Simulation summary

Within PET-MAD-S 1.6+D3(BJ) (machine-learned potential), a Bi atom occupying a Te lattice site (Bi_Te) in ordered W₀.₅Mo₀.₅S₁.₅Te₀.₅ (P3m1) (1 in 4) is found to have a substitution energy of 0.7 eV.
Si substituting for Ga (site 2 of 2) in GaAl2As3 (P3m1) (1 in 8) was studied in r2SCAN (remark: doubtful: it includes the strain energy of another functional's geometry), where its substitution energy equals 1.7 eV.
Mg substituting for Al (site 3 of 5) in InAl5N6 (P3m1) (1 in 20) was studied in SevenNet-0 (machine-learned potential), where its substitution energy equals 2.3 eV.
C substituting for N (site 2 of 4) in Ga5AlN4As2 (P3m1) (1 in 12) was studied in WC (remark: doubtful: it includes the strain energy of another functional's geometry), where its substitution energy equals 1.0 eV.
Within MACE-MPA-0 (machine-learned potential), Hf substituting for Ta in TaNbN2 (Cmc21) (1 in 8) is found to have a substitution energy of -0.6 eV.
As substituting for P in zinc-blende GaP (F-43m) (1 in 16) was studied in PET-MAD-S 1.6 (machine-learned potential), where its substitution energy equals 0.2 eV.
A Bi atom occupying a Si lattice site (Bi_Si) (site 5 of 5) in ordered Ge₀.₅Si₂.₅N₄ (Pm) (1 in 15) was studied in r2SCAN+rVV10 (remark: doubtful: it includes the strain energy of another functional's geometry), where its substitution energy equals 8.4 eV.
Within PBE+D3, a P atom occupying a S lattice site (P_S) (4-fold site) in BrPbS₂Sb (C2/m) (1 in 12) (remark: doubtful: it includes the strain energy of another functional's geometry) is found to have a substitution energy of 1.7 eV.